DFT results

| compound | space group | method | lowest optical phonon frequency at Γ (imaginary shown as negative) [1/cm] |
|---|---|---|---|
| Ag₂Al₂SSe₃ | No. 156 | PET-OMAD-S+D3(BJ) (machine-learned potential) | -40.52 |